DFT results

amorphous indium gallium zinc oxide with an atomic ratio of In:Ga:Zn = 1:4:1, Ga atom (with a share of the trapped electrons; neighbours O at 1.79, 1.99 and 2.15 Å; nearest metal In at 2.63 Å; 1.9 Å from the defect) at an O vacancy holding one H (charge -1; as H on metal; the missing O was bonded to 1 In and 2 Ga; nearest metals In at 1.7 Å, Ga at 1.9 Å, Ga at 1.9 Å, Ga at 3.2 Å and Ga at 3.6 Å) by HSE06 ΔSCF on r2SCAN geometries (remark: not checked against measurements; a learned potential made the glass; metals trap two of the electrons, and in HSE06 such forms are almost never as stable as charge +1; without the cell's charged background, about 0.2 eV higher per unit of positive charge) => ΔEB(Ga 2p) with respect to the pristine-film Ga average -0.58 eV